Computed values

1. Mg3AlB8 in P6/mmm: HSE theoretical band gap 0.0 eV
2. B2GaLuO6 in R-3, No. 148: HSE12s theoretical band gap 7.3 eV